Simulation summary

Compound; Space group; System; Method; Remark; Result
ditungsten nitride (W2N); I4_1/amd; Ag_i migration; r2SCAN; -; "Bader charge of Ag (at the transition state) -0.28 e; magnetic moment of Ag (at the transition state) 0 μB; relaxation volume (at the transition state) 27.1 Å³; shortest Ag-W distance (at the transition state) 2.32 Å; shortest Ag-N distance (at the transition state) 2.44 Å"
alpha-alumina; -; Be_Al defect, net spin moment: 3 μB for charge +2, 2 μB for charge +1; r2SCAN; "the spin is unsure; one charge would lose its carrier to a band; such barriers missed their lab check, and real ones can be far lower"; classical capture barrier from the configuration-coordinate curves (hole capture at charge +1) 0.29 eV
the reaction Ni(CH2CHCH2)(Cp)* → Ni(CH2CHCH)(Cp)* + H* on Si-terminated NiSi2(111) precovered with 5.2 CH2CHCH2 per nm²; -; 1.15 nm² cell; r2SCAN+rVV10//rev-vdW-DF2; "the same calculation in rev-vdW-DF2 missed its lab check on clean surfaces' barriers; the layer has a lower arrangement that the search missed; the surface itself rearranges; counts from the reactant's rearranged layer; the top may be too high, as its layer is in a higher form than the reactant's; the search may have missed a lower arrangement of the layer; it binds differently on the clean surface"; energy of the transition state less that on the clean surface, both relative to the gas 1.74 eV
iridium (Ir); Fm-3m; cleavage through a sheet of Pt on Ir sites in the (111) plane, 3.91 Pt atoms/nm² (1 per 4 primitive surface cells), charge-neutral supercell, cleaved between atomic layers 2.22 Å apart, Pt on the relaxed cleavage surface; r2SCAN; -; "Bader charge of Pt -0.20 e; shortest Pt-Ir distance 2.72 Å; height of Pt above the outermost host atom 0.12 Å"